At the DFT-r2SCAN level, the neutral H interstitial (H<sub>i</sub>) in Hf<sub>6</sub>N<sub>5</sub> in C2/m, #12 (33-atom cell) shows a maximum change in position of a host atom of 0.038 Å.